Calculated properties

Within DFT-r2SCAN, C bound to the W vacancy in tungsten silicide (WSi2) in I4/mmm (nearest neighbors of C: 5 Si) is found to have a shortest C-Si distance of 1.78 Å and a distance of C from the nearest ideal W site (a vacated one) of 1.18 Å.